PBEsol on r²SCAN geometries run on GaN (P63mc, #186), recoiling N atom, wurtzite structure, bonded to 4 Ga, 192-atom cell at 0 K, kicked along [0.45 -1 0.55 0.56], 32° from pointing at a bonded neighbour, on a line that passes 1.0 Å from the Ga atom 1.6 Å ahead, one trajectory after a recoil of 15.7 eV (remark: not checked against measurements) finished: excess energy of the relaxed damaged cell over the undamaged cell = 6.79 eV
DFT (r2SCAN) run on BN (F-43m), recoiling N atom, bonded to 4 B, 184-atom cell at 0 K, kicked along [1 0.08 0.09], 55° from pointing at a bonded neighbour, on a line that passes 0.5 Å from the N atom 3.6 Å ahead, one trajectory after a recoil of 29.7 eV (remark: not checked against measurements) finished: excess energy of the relaxed damaged cell over the undamaged cell = 15.45 eV
PBEsol on r²SCAN geometries run on GaSb (F-43m, #216), recoiling Ga atom, bonded to 4 Sb, 144-atom cell at 0 K, kicked along [0.27 -0.77 1], 48° from pointing at a bonded neighbour, on a line that passes 1.1 Å from the Ga atom 4.2 Å ahead, one trajectory after a recoil of 7.57 eV (remark: not checked against measurements) finished: excess energy of the relaxed damaged cell over the undamaged cell = 3.18 eV